{"compound": "Au5Rb4Cs", "space_group": "No. 87", "method": "GGA-PBE", "average volume per atom [Å^3/atom]": 46.5}
{"compound": "TiCr3La3BaO12", "space_group": "No. 47", "method": "r2SCAN+U", "maximum atomic magnetic moment μ_max [Bohr magnetons]": 2.33, "volume magnetization μ0M [T]": 0.00, "energy gain of the FM state over the most stable alternative spin configuration [meV per magnetic atom]": -95}
{"compound": "Pd4BaAs4", "space_group": "No. 97", "method": "r²SCAN", "E_f [eV atom⁻¹]": -0.51}
{"compound": "CsZn2(BO3)Cl2", "space_group": "R32", "method": "r2SCAN+rVV10", "G [GPa]": 12, "elastic modulus [GPa]": 34}
{"compound": "sodium azanide (NaNH2)", "space_group": "No. 82", "method": "HSE06", "computed smallest valence-to-conduction band separation at the same k-point [eV]": 3.40}
{"compound": "In2BaPo4", "space_group": "No. 97", "method": "r²SCAN", "average volume per atom [Å^3/atom]": 41.0}
{"compound": "CdNiTcO4", "space_group": "Imma", "method": "r2SCAN+U", "volumetric mass density [g/cm3]": 6.50, "energy relative to competing phases [meV per atom]": 12}
{"compound": "Li2Rh3", "space_group": "Pnma", "method": "r2SCAN+rVV10", "remark": "the magnetic order is undecided", "maximum atomic magnetic moment μ_max [Bohr magnetons]": 0.82, "volume magnetization μ0M [T]": 0.31, "absolute spin polarisation at the Fermi level [%]": 22, "energy gain of the FM state over the most stable alternative spin configuration [meV per magnetic atom]": 3}
{"compound": "Al3CoLu2", "space_group": "No. 194", "method": "r²SCAN", "volumetric mass density [g/cm3]": 7.65, "energy relative to competing phases [meV per atom]": -23, "E_coh [eV atom⁻¹]": 4.53, "total DOS at the Fermi energy [per eV per atom]": 0.42}
{"compound": "BaP4", "space_group": "No. 137", "method": "r2SCAN+rVV10", "total magnetic moment per atom [μB/atom]": 0.00}
{"compound": "CuCaAs", "space_group": "No. 194", "method": "r²SCAN", "volumetric mass density [g/cm3]": 4.98, "energy relative to competing phases [meV per atom]": -87, "E_coh [eV atom⁻¹]": 3.90}
{"compound": "InTaO4", "space_group": "P21212", "method": "r²SCAN", "volumetric mass density [g/cm3]": 8.20, "E_coh [eV atom⁻¹]": 6.18}
{"compound": "Co2Ba3H12", "space_group": "No. 164", "method": "GGA-PBE", "total magnetic moment per atom [μB/atom]": 0.00}
{"compound": "tellurium pentoxide (Te2O5)", "space_group": "No. 2", "method": "r2SCAN+D4", "E_f [eV atom⁻¹]": -1.03}
{"compound": "IrCaF6", "space_group": "No. 148", "method": "r²SCAN", "remark": "the magnetic order is undecided", "total magnetic moment per atom [μB/atom]": 0.12}
{"compound": "tripotassium orthovanadate (K3VO4)", "space_group": "No. 121", "method": "r²SCAN", "volumetric mass density [g/cm3]": 2.61, "energy relative to competing phases [meV per atom]": 57, "E_coh [eV atom⁻¹]": 4.64}
{"compound": "VLiO2F", "space_group": "No. 9", "method": "r2SCAN+U+rVV10", "computed smallest valence-to-conduction band separation at the same k-point [eV]": 0.75}
{"compound": "calcite-type GaBO3", "space_group": "R-3c", "method": "GGA-PBE", "E_f [eV atom⁻¹]": -2.09}
{"compound": "Ga2PtBr8", "space_group": "No. 12", "method": "r2SCAN+rVV10", "volumetric mass density [g/cm3]": 4.72, "energy relative to competing phases [meV per atom]": 14, "E_coh [eV atom⁻¹]": 2.91}
{"compound": "sodium metaborate (NaBO2)", "space_group": "No. 167", "method": "HSE06", "E_f [eV atom⁻¹]": -2.28, "experimental value": "NaBO2 (trigonal, R-3c): formation enthalpy -976 kJ/mol (298 K)"}
{"compound": "(CO2)(BrCl)", "space_group": "P21", "method": "r2SCAN+rVV10", "E_f [eV atom⁻¹]": -0.83}
{"compound": "dimolybdenum nitride (Mo2N)", "space_group": "No. 58", "method": "GGA-PBE", "G [GPa]": 133, "elastic modulus [GPa]": 346, "experimental value": "Mo2N (fcc, Fm-3m): Young's modulus 401 GPa (film, nanoindentation)"}
{"compound": "Ti2AcLaO6", "space_group": "No. 44", "system": "double counting: following, kelvin: 600", "method": "PBEsol+DMFT at 600 K", "proportion of states on the magnetic ions at the poorer edge of the DMFT band gap, defined as 0 if the gap is absent or set by a broad band [%]": 0.0}
{"compound": "magnesium dibromide (MgBr2)", "space_group": "No. 164", "method": "r2SCAN+rVV10", "computed difference between the minimum direct gap and the fundamental band gap of the freestanding monolayer [eV]": 0.00, "IP of the freestanding monolayer [eV]": 7.75, "vacuum-level shift from one side of a freestanding layer to the other [eV]": 0.00, "computed band gap increase from bulk to freestanding monolayer [eV]": 0.63, "areal magnetization of an isolated monolayer [μB per nm²]": 0}